Computed values

According to PBEsol, SrTiNb2O8 (C2/m, No. 12) (remark: doubtful) has a hole mass (harmonic mean over directions) of 1.857 m_e. According to PBEsol, BaSrW2O8 (I-4, No. 82) has a hole mass (harmonic mean over directions) of 2.592 m_e, a shear modulus (Hill average) of 28.45 GPa, a Young's modulus (Hill average) of 74.68 GPa, a highest zone-centre vibration of the computed cell of 920.0 cm⁻¹, an energy of mixing from BaWO4 and SrWO4 in the I41/a structure of 8.730 meV/atom and a Poisson's ratio (Hill average) of 0.312. According to PBEsol, Rb6OTe2 (Fm-3m, No. 225) has a hole mass (harmonic mean over directions) of 0.585 m_e, a shear modulus (Hill average) of 8.70 GPa, a Young's modulus (Hill average) of 21.33 GPa, an elastic constant C11 of 25.12 GPa and an elastic constant C12 of 6.93 GPa. At the PBEsol level, CdIn2SiAs2P2 (Fmm2, No. 42) shows a hole mass (harmonic mean over directions) of 0.139 m_e, a shear modulus (Hill average) of 32.02 GPa, a Young's modulus (Hill average) of 82.85 GPa, a highest zone-centre vibration of the computed cell of 437.8 cm⁻¹, an energy of mixing from CdIn2SiAs4 and CdIn2SiP4 in the I-42m structure of 6.097 meV/atom and a Poisson's ratio (Hill average) of 0.294. According to PBEsol, BeZn4SSe4 (R3m, No. 160) has a hole mass (harmonic mean over directions) of 0.314 m_e. At the r2SCAN+D3(BJ) level, CsK2Rb2F5 (C2/m, No. 12) (remark: doubtful) shows a hole mass (harmonic mean over directions) of 4.682 m_e. According to rev-vdW-DF2, Li2CdSiSe4 (I-4, No. 82) has a hole mass (harmonic mean over directions) of 1.062 m_e. According to optB88-vdW, CsRb2InCl6 (R3, No. 146) (remark: doubtful) has a hole mass (harmonic mean over directions) of 7.111 m_e.